GaAsS4 (P2_1/c, #14) / r²SCAN+rVV10 / electron effective mass parallel to the layers: 1.0 m_0 / electron density-of-states effective mass: 1.6 m_0 / NC (300 K): 5e+19 cm^-3 / splitting between the lowest and second-lowest conduction bands: 0.05 eV / hole effective mass: 1.8 m_0 / hole eff. mass (in-plane): 1.2 m_0
PbGaBrCl4 (C2/m, #12) / r²SCAN+rVV10 / electron effective mass parallel to the layers: 0.55 m_0 / electron density-of-states effective mass: 2.0 m_0 / NC (300 K): 6.9e+19 cm^-3 / splitting between the lowest and second-lowest conduction bands: 0.00 eV / hole effective mass: 2.0 m_0 / hole eff. mass (in-plane): 1.7 m_0
SbOF3 (Immm, #71) / r²SCAN+rVV10 / electron effective mass parallel to the layers: 0.44 m_0 / electron density-of-states effective mass: 0.56 m_0 / NC (300 K): 1.1e+19 cm^-3 / hole effective mass: 5.6 m_0 / hole eff. mass (in-plane): 3.8 m_0 / m*_DOS,h: 24 m_0
C6H13CdNO9 (P2_1, #4) / r²SCAN+rVV10 / electron effective mass parallel to the layers: 0.87 m_0 / electron density-of-states effective mass: 1.0 m_0 / NC (300 K): 2.5e+19 cm^-3 / splitting between the lowest and second-lowest conduction bands: 0.11 eV / hole effective mass: 6.3 m_0 / hole eff. mass (in-plane): 4.8 m_0
GeAsSe (Pnna, #52) / r²SCAN+rVV10 / electron effective mass parallel to the layers: 0.50 m_0 / electron density-of-states effective mass: 1.3 m_0 / NC (300 K): 3.5e+19 cm^-3 / splitting between the lowest and second-lowest conduction bands: 0.00 eV / hole effective mass: 1.6 m_0 / hole eff. mass (in-plane): 2.1 m_0
CaC8O4F4·4H2O (P21/m) / r²SCAN+rVV10 / electron effective mass parallel to the layers: 4.8 m_0 / electron density-of-states effective mass: 8.0 m_0 / NC (300 K): 5.6e+20 cm^-3 / splitting between the lowest and second-lowest conduction bands: 0.00 eV / hole effective mass: 15 m_0 / hole eff. mass (in-plane): 12 m_0
beta-mercurous molybdate (P2_1/c, #14) / r²SCAN+rVV10 / electron effective mass parallel to the layers: 1.0 m_0 / electron density-of-states effective mass: 4.8 m_0 / NC (300 K): 2.6e+20 cm^-3 / splitting between the lowest and second-lowest conduction bands: 0.00 eV / hole effective mass: 0.96 m_0 / hole eff. mass (in-plane): 0.91 m_0
NaMnCl4 (C2/c, #15) / r²SCAN+U+rVV10 / electron effective mass parallel to the layers: 6.5 m_0 / electron density-of-states effective mass: 6.5 m_0 / NC (300 K): 4.1e+20 cm^-3 / energy separation to the next conduction band of the same spin: 0.00 eV / hole effective mass: 5.3 m_0 / hole eff. mass (in-plane): 5.7 m_0
C28H24Co2N6O12 (P-1, #2) / r²SCAN+rVV10 / electron effective mass parallel to the layers: 2.5 m_0 / electron density-of-states effective mass: 4.7 m_0 / NC (300 K): 2.5e+20 cm^-3 / energy separation to the next conduction band of the same spin: 0.14 eV / hole effective mass: 31 m_0 / hole eff. mass (in-plane): 21 m_0
InGaSn2S5 (Cmc2_1, #36) / r²SCAN+rVV10 / electron effective mass parallel to the layers: 0.42 m_0 / electron density-of-states effective mass: 2.2 m_0 / NC (300 K): 8.2e+19 cm^-3 / splitting between the lowest and second-lowest conduction bands: 0.00 eV / hole effective mass: 0.65 m_0 / hole eff. mass (in-plane): 0.55 m_0
YbSnBr4 (P2/m, #10) / r²SCAN+rVV10 / electron effective mass parallel to the layers: 0.58 m_0 / electron density-of-states effective mass: 1.8 m_0 / NC (300 K): 6.1e+19 cm^-3 / splitting between the lowest and second-lowest conduction bands: 0.61 eV / hole effective mass: 45 m_0 / hole eff. mass (in-plane): 30 m_0
Pd(O2)F2 (P-1, #2) / r²SCAN+rVV10 / electron effective mass parallel to the layers: 2.4 m_0 / electron density-of-states effective mass: 4.1 m_0 / NC (300 K): 2.1e+20 cm^-3 / splitting between the lowest and second-lowest conduction bands: 0.34 eV / hole effective mass: 5.3 m_0 / hole eff. mass (in-plane): 4.2 m_0
Mn2I3Cl (C2/m) / r²SCAN+U+rVV10 / electron effective mass parallel to the layers: 1.1 m_0 / electron density-of-states effective mass: 4.5 m_0 / NC (300 K): 2.4e+20 cm^-3 / energy separation to the next conduction band of the same spin: 0.23 eV / hole effective mass: 0.99 m_0 / hole eff. mass (in-plane): 0.66 m_0
InBr3 (C2/m) / r²SCAN+rVV10 / electron effective mass parallel to the layers: 0.50 m_0 / electron density-of-states effective mass: 0.46 m_0 / NC (300 K): 7.9e+18 cm^-3 / splitting between the lowest and second-lowest conduction bands: 0.46 eV / hole effective mass: 2.0 m_0 / hole eff. mass (in-plane): 2.8 m_0
zinc hexafluoroantimonate (P-1, #2) / r²SCAN+rVV10 / electron effective mass parallel to the layers: 0.65 m_0 / electron density-of-states effective mass: 0.67 m_0 / NC (300 K): 1.4e+19 cm^-3 / splitting between the lowest and second-lowest conduction bands: 1.33 eV / hole effective mass: 11 m_0 / hole eff. mass (in-plane): 11 m_0
Pb2IF3 (Cmcm, #63) / r2SCAN meta-GGA / electron effective mass parallel to the layers: 0.42 m_0 / electron density-of-states effective mass: 0.52 m_0 / NC (300 K): 9.5e+18 cm^-3 / splitting between the lowest and second-lowest conduction bands: 0.00 eV / hole effective mass: 1.3 m_0 / hole eff. mass (in-plane): 0.89 m_0